Task: estimate the HISS+SOC result for a (110)-oriented surface of orthorhombic Ga1 P1 Sr1 [Pnma] (7.7 Å film).
Answer: electron affinity χ 2.90 eV

Q: What does rVV10 give for a sheet of TiP2O6F2 [P-3m1] (3 layers)?
A: The electron affinity χ is 5.68 eV.

Task: estimate the WC result for the (010) surface of CsRbHOCl [Cm] (12.9 Å film).
Answer: electron affinity χ 1.55 eV

Q: What does r²SCAN+rVV10 give for the (100) surface of Be2Zn3SSe4 [I-4m2] (3.8 Å film)?
A: The electron affinity χ is 2.65 eV.

Q: What does v2-sregTM give for a (112̄0)-oriented surface of hexagonal Ag1 As2 Au1 Ba2 [P6̄m2] (4.5 Å film)?
A: The electron affinity χ is 2.60 eV.

Q: What does HSE give for a (112̄0)-oriented surface of hexagonal As1 Cu1 Sr1 [P6₃/mmc] (6.3 Å film) (remark: doubtful: this k-mesh is coarse for a metal)?
A: The electron affinity χ is 3.23 eV.

Q: What does optB88-vdW give for a nanosheet of monoclinic Bi1 In1 S1 [C2/m] (2 layers)?
A: The electron affinity χ is 4.01 eV.

Q: What does SCAN+rVV10 give for a neutral S-on-Mo antisite in a sheet of WMoS4 (24-atom cell)?
A: The electron affinity χ is 5.06 eV.

Task: estimate the r²SCAN+rVV10 result for a (010)-oriented surface of monoclinic ordered PbSnSe₀.₅Te₁.₅ [C2/m] (8.9 Å film).
Answer: electron affinity χ 3.79 eV

Q: What does HSE give for a (100)-oriented surface of tetragonal ordered HgSe₀.₄Te₀.₆ [I4̄m2] (4.5 Å film)?
A: The electron affinity χ is 3.79 eV.

Task: estimate the GGA-PBEsol result for a (010)-oriented surface of orthorhombic Pt1 Si1 Y2 [Amm2] (4.0 Å film).
Answer: electron affinity χ 2.23 eV

Task: estimate the SG4 result for a (110)-oriented surface of cubic At1 H4 N1 [P4̄3m] (9.2 Å film).
Answer: electron affinity χ 2.38 eV